IGZO (InGaZnO4) in P2/m, no. 10, F_i–Sn_Ga center, with its cations ordered, net spin 1 μB at charge +1 and 0 μB at charge 0 by r²SCAN (remark: one charge would lose its carrier to a band; this method missed its lab check) => E(0/+) - E_VBM -0.16 eV, E_CBM - E(0/+) 1.96 eV
vapor-phase ligand metathesis of IrH3F3 with SiH4 giving IrH4F2 and SiH3F by ωB97X-D3(BJ) => length of the new silicon–fluorine bond in the second reaction product 1.61 Å, Mayer bond order between the newly bonded Si and F atoms in the second product 1.06, q(Si) (Hirshfeld, second product) 0.43 e
clean rutile-TiO2(110) slab, C atom (in C2H6N; bonded to 3 H and N; one of 2 alike) of the adsorbed product of the step Hf(NMe2)4 → Hf(NMe2)3* + NMe2*, coverage 0.87 per nm² by PBEsol ΔSCF on r2SCAN+rVV10 geometries (remark: not checked against measurements; the product may have lower forms) => core-level C 1s binding-energy shift relative to C bonded to 3 H and N in gaseous Hf(NMe2)4, a mean over 8 such atoms 0.26 eV
surface reaction CH3OH_ads → CH2OH_ads + H_ads on Mo(110) with 8.0 × 10¹⁴ cm⁻² of preadsorbed O, 1.12 nm² cell by harmonic transition-state theory on RPBE//rev-vdW-DF2 (remark: any barrier to entering the layer is left out) => common logarithm of the reaction probability per surface collision from the gas phase at 300 °C, layer blocking not included -14.5